Calculated properties

formula	symmetry	system	theory	surface energy per unit area [J/m2]
chromium tantalate(0 1 0) slab	Cmmm	13.1 Å thick film	PBEsol	0.68
B1 germanium carbide(0 0 1) slab	-	10.8 Å thick film	PBEsol	0.87